Calculated properties

Compound & System & Method & Remark & Result \\
\hline
Σ9(221)[1$\bar{1}$0] symmetric tilt GB in fcc Al & - & r²SCAN + Landauer transport & this method missed its lab check & RA 0.388 fΩ m²; mean electron reflectance 35.0 %; area-normalized Landauer conductance 0.9005 ×10¹⁵ S/m² \\
asymmetric 85° boundary between (1 $\bar{1}$ 0 1)- and ($\bar{5}$ 6 $\bar{1}$ $\bar{7}$)-terminated grains of hcp Ru & - & PBEsol + Landauer transport & the same calculation in r2SCAN missed its lab check & RA 0.634 fΩ m²; ⟨R⟩ for electrons impinging from the (1 $\bar{1}$ 0 1) grain 50.6 %; ⟨R⟩ for electrons impinging from the ($\bar{5}$ 6 $\bar{1}$ $\bar{7}$) grain 51.4 %; area-normalized Landauer conductance 0.8048 ×10¹⁵ S/m² \\
Σ3 (110)/(114)[1-10] asymmetric tilt grain boundary in rock-salt TaC & - & PBEsol+SOC + Landauer transport & the same calculation in r2SCAN missed its lab check on pure metals' clean boundaries & RA 1.59 fΩ m²; ⟨R⟩ for electrons impinging from the (110) grain 63.2 %; ⟨R⟩ for electrons impinging from the (114) grain 61.8 %; area-normalized Landauer conductance 0.3935 ×10¹⁵ S/m² \\
Ir/TiN/Ir via interface, fcc Ir(111) on both sides, with 3 atomic planes of N-terminated rock-salt TiN(111) & layers given from bottom to top, coincidence supercell of 16:13:16 surface cells, strain ≤ 0.5%, close-packed directions rotated by 14° then 14° from one crystal to the next, both leads in the same orientation & r²SCAN + Landauer transport & this method missed its lab check on sharp joins of pure metals; an idealized interface & RA 2.79 fΩ m²; mean electron reflectance 84.0 %; area-normalized Landauer conductance 0.3010 ×10¹⁵ S/m² \\
fcc Cu(111) / 1 atomic plane of hcp Ti(0001) / fcc Cu(111) junction & films in order from the bottom, supercell of 4/3/4 surface cells, strained ≤ 0.4% to match, close-packed rows of each film at 30° then 30° to those of the film below, lower and upper leads as twin variants & r²SCAN + Landauer transport & this method missed its lab check on sharp joins of pure metals; an idealized interface; a layer is distorted or partly rebuilt & RA 1.30 fΩ m²; mean electron reflectance 59.2 %; area-normalized Landauer conductance 0.4566 ×10¹⁵ S/m² \\
($\bar{6}$ 6 5)/($\bar{7}$ 7 1) asymmetric tilt boundary of fcc copper with a 24.7° rotation around the common [110] axis & - & LAK + Landauer transport & the same calculation in r2SCAN missed its lab check; a lower structure may exist; may depend on the cell's size & RA 0.230 fΩ m²; ⟨R⟩ for electrons impinging from the ($\bar{6}$ 6 5) grain 18.7 %; ⟨R⟩ for electrons impinging from the ($\bar{7}$ 7 1) grain 22.8 %; area-normalized Landauer conductance 0.9021 ×10¹⁵ S/m² \\
hcp Hf (11$\bar{2}$4)[1$\bar{1}$00] symmetric tilt boundary & - & PBEsol + Landauer transport & the same calculation in r2SCAN missed its lab check; may include another fault beside the boundary; a lower structure may exist; may depend on the cell's size; the boundary is a wide layer & RA 3.25 fΩ m²; mean electron reflectance 65.1 %; area-normalized Landauer conductance 0.2004 ×10¹⁵ S/m² \\
the asymmetric 54.0° grain boundary (-2 -11 8)/(-4 -1 2) (Σ63) in L12 Al3Sc & - & PBEsol + Landauer transport & the same calculation in r2SCAN missed its lab check on pure metals' clean boundaries & RA 1.90 fΩ m²; ⟨R⟩ for electrons impinging from the ($\bar{2}$ $\bar{1}$1 8) grain 51.7 %; ⟨R⟩ for electrons impinging from the ($\bar{4}$ $\bar{1}$ 2) grain 52.3 %; area-normalized Landauer conductance 0.2732 ×10¹⁵ S/m² \\
Σ5 (210)[001] symmetric tilt grain boundary in C11b WSi2 & - & r²SCAN + Landauer transport & this method missed its lab check on pure metals' clean boundaries; sensitive to the cell, as the crystal has few channels & RA 8.17 fΩ m²; mean electron reflectance 51.9 %; area-normalized Landauer conductance 0.06348 ×10¹⁵ S/m² \\
Ti-terminated C49 TiSi2(010) / 8 O atoms per nm² / Si2-terminated C49 TiSi2(010) junction & stacking from bottom to top, close-packed rows parallel & PBEsol + Landauer transport & the same calculation in r2SCAN missed its lab check on sharp joins of pure metals; an idealized interface; may not be converged; a lower structure may exist & RA 11.4 fΩ m²; mean electron reflectance 71.8 %; area-normalized Landauer conductance 0.06287 ×10¹⁵ S/m² \\
the asymmetric 34.3° tilt grain boundary about [110], (-6 6 5)/(1 -1 -3) in CsCl-type NiAl & - & PBEsol + Landauer transport & the same calculation in r2SCAN missed its lab check on pure metals' clean boundaries; a lower structure may exist & RA 0.848 fΩ m²; ⟨R⟩ for electrons impinging from the ($\bar{6}$ 6 5) grain 48.4 %; ⟨R⟩ for electrons impinging from the (1 $\bar{1}$ $\bar{3}$) grain 45.8 %; area-normalized Landauer conductance 0.5554 ×10¹⁵ S/m² \\
the W-terminated WC-type WC(0001) / bcc Mo(110) junction & listed from the bottom up, matched at 14:15 surface cells, strained by up to 1.1%, close-packed rows parallel & r²SCAN + Landauer transport & this method missed its lab check on sharp joins of pure metals; an idealized interface & RA 5.79 fΩ m²; avg. electron reflectance as seen from the bottom WC side 45.2 %; R̄ (incident from top Mo) 90.0 %; area-normalized Landauer conductance 0.1168 ×10¹⁵ S/m² \\
bcc Mo(110)/O (10.7 atoms/nm²)/bcc Mo(110) interface & stacking from bottom to top, close-packed rows parallel & LAK + Landauer transport & the same calculation in r2SCAN missed its lab check on sharp joins of pure metals; an idealized interface & RA 2.94 fΩ m²; mean electron reflectance 76.6 %; area-normalized Landauer conductance 0.2607 ×10¹⁵ S/m² \\
rock-salt TiN(001) / L12 Al3Sc(111) junction & from bottom to top, 10:3 cell coincidence, strain no more than 1.8%, close-packed rows aligned & PBEsol + Landauer transport & the same calculation in r2SCAN missed its lab check on sharp joins of pure metals; an idealized interface & RA 2.74 fΩ m²; avg. electron reflectance as seen from the bottom TiN side 78.2 %; mean R for electrons entering the interface from the upper Al$_3$Sc 55.1 %; area-normalized Landauer conductance 0.2437 ×10¹⁵ S/m² \\
fcc-Cu(111)/bcc-W(110) (4 ML)/fcc-Cu(111) junction & films in order from the bottom, supercell of 9/7/9 surface cells, strained ≤ 1.7% to match, close-packed rows of each film at 7° then 7° to those of the film below, lower and upper leads as twin variants & LAK + Landauer transport & the same calculation in r2SCAN missed its lab check on sharp joins of pure metals; an idealized interface & RA 2.83 fΩ m²; mean electron reflectance 75.9 %; area-normalized Landauer conductance 0.2681 ×10¹⁵ S/m² \\
asymmetrical [110] tilt boundary ($\bar{6}$ 6 7)∥($\bar{7}$ 7 5) (12.7° misorientation) in RuAl with the CsCl structure & - & r²SCAN + Landauer transport & this method missed its lab check on pure metals' clean boundaries; a form of nearly equal energy has another resistance; may not be converged & RA 0.705 fΩ m²; mean electron reflectance 49.4 %; area-normalized Landauer conductance 0.7013 ×10¹⁵ S/m² \\